Calculated properties

A surface Al atom (bonded to 5 O, and to N of the adsorbate; 0.9 Å below the adsorbate-free surface's top heavy atom) beside reacted SiMe3(NMe2) (split into C4H12NSi (on Al and O) and CH3 (on Al)) on bare a-Al2O3 (θ = 0.90 nm⁻²) was studied in r2SCAN+rVV10 (remark: one small patch, and a learned potential made the glass; other products may be lower), where its shortest Al–O bond length equals 1.79 Å, its longest Al–O bond length equals 2.05 Å and its surface–adsorbate Al–N bond length equals 2.20 Å.